{"formula": "Rh5Pt2", "sg": "I4/mmm", "xc": "r²SCAN", "density [g/cm³]": 15.14, "energy above competing phases [meV/atom]": 13, "cohesive energy [eV/atom]": 5.50, "states at Fermi level [per eV per atom]": 1.40}